First-principles data

We ran r2SCAN+rVV10 and r2SCAN on trigonal ordered MoTe₁.₅Se₀.₅ (space group P3m1) and found that its frequency of the strongest Raman-active phonon is 176 cm-1, its integrated intensity of the strongest Raman line as a percentage of the total is 53, its Raman efficiency dS/dΩ of the most intense line is 6200 ×10⁻⁹ per cm per sr, its Raman scattering efficiency dS/dΩ summed over all modes is 12000 ×10⁻⁹ per cm per sr and its mean ε∞ is 15.11.

We ran r2SCAN+rVV10 on monoclinic CrPSe₂S₂ (space group C2/m) (remark: without LO-TO splitting) and found that its highest Γ-point phonon frequency is 583 cm-1.

When Na2Fe(SO4)F3 (space group P21/m) is calculated with r2SCAN+U, the average self-force constant of Na is 45 N/m, the average self-force constant of Fe is 329 N/m, the average self-force constant of S is 1225 N/m, the average self-force constant of O is 361 N/m and the average self-force constant of F is 119 N/m.

When Ag2FeGeSe4 (space group Pmn21) is calculated with r2SCAN, the calculated band gap is 0.56 eV.

When tetragonal Li₂RuF₆ (space group P4₂/mnm) is calculated with r2SCAN, the rms thermal displacement of Li atoms parallel to c at 298 K is 0.114 Å, the rms thermal displacement of Li atoms normal to the c axis at 298 K is 0.129 Å, the rms thermal displacement of Ru atoms parallel to c at 298 K is 0.075 Å, the rms thermal displacement of Ru atoms normal to the c axis at 298 K is 0.077 Å, the rms thermal displacement of F atoms parallel to c at 298 K is 0.101 Å and the rms thermal displacement of F atoms normal to the c axis at 298 K is 0.113 Å.

When tetragonal CuIn₂AsTe₂ (space group I4̄m2) is calculated with r2SCAN+rVV10, the atomic volume is 29.3 A^3/atom.

When Pd3Te2 (space group R32) is calculated with r2SCAN, the Drude plasma energy is 3.7 eV, the RMS Fermi speed is 0.59 ×10⁶ m/s, the DOS at EF summed over both spin channels is 0.33 per eV per atom, the electron-phonon interaction constant λel-ph is 0.20, the electron–phonon transport coupling constant λtr is 0.22 and the phonon energy at which the cumulative transport electron-phonon coupling reaches half its total is 14 meV.

We ran r2SCAN on BeAlSiO4(OH) (space group P21/c) and found that its root-mean-square displacement of hydrogen atoms along a at 298 K is 0.148 Å, its RMS atomic displacement (H, b axis, 298 K) is 0.152 Å, its rms thermal displacement of H atoms parallel to c at 298 K is 0.180 Å, its root-mean-square displacement of silicon atoms along a at 298 K is 0.053 Å, its RMS atomic displacement (Si, b axis, 298 K) is 0.053 Å and its rms thermal displacement of Si atoms parallel to c at 298 K is 0.052 Å.

When monoclinic Ba₂CoSi₂O₇ is calculated with r2SCAN+U (remark: without LO-TO splitting), the highest Γ-point phonon frequency is 981 cm-1.

We ran r2SCAN on rhombohedral Ba₂Zr₇O₁₆ (space group R3̄) and found that its specific heat (300 K) is 0.425 J g⁻¹ K⁻¹.

When monoclinic ZnZr₂F₁₁ (space group C2/c) is calculated with r2SCAN (remark: has imaginary modes), the min. phonon freq. (imag. as negative) is -28 cm-1, the upper limit of the phonon spectrum is 637 cm-1 and the frequency of the uppermost LO branch as q → 0 is 628 cm-1.

When holes in trigonal LaInWO₆ (space group P3̄1c) is calculated with r2SCAN + spin-orbit coupling (remark: The holes are so heavy that they may hop rather than move in bands, which the calculation assumes), the (S²σ/τ)_max at T = 300 K is 13 ×10¹⁰ W/(m K² s), the (S²σ/τ)_max at T = 600 K is 16 ×10¹⁰ W/(m K² s) and the (S²σ/τ)_max at T = 900 K is 17 ×10¹⁰ W/(m K² s).

When hexagonal ScAlCO (space group P6₃mc) is calculated with r2SCAN + spin-orbit coupling, the undoped conductivity σ along lattice vector a divided by scattering time τ at 900 K is 0.0022 ×10¹⁸ per Ω m s and the intrinsic electrical conductivity in the c direction divided by the relaxation time at 900 K is 0.00028 ×10¹⁸ per Ω m s.

When Ba3SrO4 (space group Cmmm) is calculated with r2SCAN, the average frequency weighted by the Ba partial VDOS is 98 cm-1, the average frequency weighted by the Sr partial VDOS is 120 cm-1 and the average frequency weighted by the O partial VDOS is 239 cm-1.

We ran r2SCAN on orthorhombic CsH₂AsO₄ (space group Fdd2) and found that its maximum e31,f is 0.11 C m⁻² and its max. energy harvesting FoM is 0.27 GPa.

When Cd2Zn2TeSe3 (space group C2) is calculated with HSE06 + spin-orbit coupling, the S (undoped, τ ∝ 1/DOS, 900 K) is -912 μV/K.

We ran r2SCAN + spin-orbit coupling on electron carriers in tetragonal Cu₂CdGeS₄ (space group I4̄2m) (remark: The undoped crystal's own electrons and holes change the coefficient by 10 μV/K or more up to 10¹⁸ per cm³ at 900 K, and the second set's often at heavier doping and lower temperature too. Those values hang on the gap, and on giving electrons and holes the same relaxation time. r2SCAN usually makes a gap too narrow. HSE06 gives these bands a gap of 1.60 eV) and found that its thermopower S with 1e+18 carriers/cm³ at 600 K is -347 μV/K, its thermopower S with 1e+19 carriers/cm³ at 600 K is -167 μV/K and its thermopower S with 1e+20 carriers/cm³ at 600 K is -66 μV/K.

When MoRu7 (space group P-6m2) is calculated with r2SCAN, the linear strain along a (%) per 1% increase in volume is 0.35 and the percentage change in lattice constant c for a volume change of 1% is 0.30.

We ran r2SCAN + spin-orbit coupling on holes in hexagonal K₅AuAs₂ (space group P6₃/mmc) (remark: The undoped crystal's own electrons and holes change the coefficient by 10 μV/K or more up to 10¹⁸ per cm³ at 600 K and up to 10¹⁹ at 900 K, and the second set's often at heavier doping and lower temperature too. Those values, of which some even have their sign reversed, hang on the gap, and on giving electrons and holes the same relaxation time. r2SCAN usually makes a gap too narrow. HSE06 gives these bands a gap of 1.00 eV) and found that its thermopower S with 1e+18 carriers/cm³ at 600 K is 554 μV/K, its thermopower S with 1e+19 carriers/cm³ at 600 K is 581 μV/K, its thermopower S with 1e+20 carriers/cm³ at 600 K is 385 μV/K and its thermopower S with 1e+21 carriers/cm³ at 600 K is 182 μV/K.

When jeremejevite (Al₆(BO₃)₅F₃) is calculated with HSE06, the optical permittivity ε_opt is 2.65, the refractive index is 1.63, the Δn is 0.007, the optical reflectivity at photon energies below Eg is 0.057 and the electronic part of the polarisability (αel) is 22.0 Å³ per formula unit. Measurements on it find a refractive index of 1.64 (jeremejevite, at 589 nm, birefringent, single value) and a size of the birefringence of 0.008 (jeremejevite, at 589 nm).

We ran HSE06 + spin-orbit coupling on electron carriers in trigonal Cd₂Os(CN)₆ (space group P3̄1m) and found that its maximum PF/τ at 300 K with a Seebeck coefficient of at least 100 μV/K in magnitude is 3.3 ×10¹⁰ W/(m K² s).

When RbNdSe2 (space group R-3m) is calculated with r2SCAN+rVV10, the lattice vibrational free energy at 50 K is 19 meV atom⁻¹, the lattice vibrational free energy at 100 K is 13 meV atom⁻¹, the lattice vibrational free energy at 200 K is -15 meV atom⁻¹, the lattice vibrational free energy at 298 K is -54 meV atom⁻¹, the lattice vibrational free energy at 600 K is -218 meV atom⁻¹ and the lattice vibrational free energy at 1000 K is -496 meV atom⁻¹.

We ran r2SCAN + spin-orbit coupling on RbAu3Se2 (space group P-3m1) and found that its undoped conductivity σ along lattice vector a divided by scattering time τ at 900 K is 0.0017 ×10¹⁸ per Ω m s and its intrinsic electrical conductivity in the c direction divided by the relaxation time at 900 K is 0.00089 ×10¹⁸ per Ω m s.

When Cu3TaSe2S2 (space group Cmm2) (at 600 K) is calculated with r2SCAN, the lattice thermal conductivity along the a axis within a single 100 nm grain is 1.7 W/mK, the phonon thermal conductivity in the b direction inside one 100 nm grain is 1.6 W/mK and the lattice thermal conductivity along the c axis within a single 100 nm grain is 1.6 W/mK.